First-principles data

OH-terminated α-cristobalite SiO$_2$(101) bearing 4.9 single Si–OH groups per square nanometer, surface O atom (bonded to Si, and to Mg of the adsorbate; 0.3 Å below the adsorbate-free surface's top heavy atom) beside the adsorbed product of the step O-Mg(C5H5)* + NH3 → O-Mg(NH2)* + CpH (earlier: MgCp2 binds at O-H and loses Cp as CpH), coverage 0.61 per nm² / r2SCAN+rVV10 (remark: the product may have lower forms) / O–Si bond length 1.59 Å / interatomic distance of the O-Mg bond (substrate to adsorbate) 1.88 Å
a-Si$_3$N$_4$ with an areal density of 4.3 per nm² for NH$_2$ and 4.3 per nm² for NH, reaction N-H* + MoO2Cl2 → N-MoO2Cl* + HCl at a full inhibitor layer of acetylacetone (enol) (bound by Hacac + NH2* → C5H7O2* + NH3; 3.4 per nm²), 1.16 nm² cell, gas at 10 Pa / transition-state theory on r2SCAN+rVV10 (remark: not checked against measurements; from a constrained structure, not a true saddle; its edge-sharing tetrahedra may be unusually reactive; one patch of a glass that a learned potential made; the slab has a lower form; with estimated vibrations) / log10 of the prefactor of the reaction from the adsorbed state in s⁻¹ at 400 °C 13.2 / log10 of the rate constant from the adsorbed state in s⁻¹ at 400 °C -15.6